Computed values

## MoCrGa₈ (Pm3̄m)
DFT (r2SCAN) results
ΔEf: -0.1 eV per atom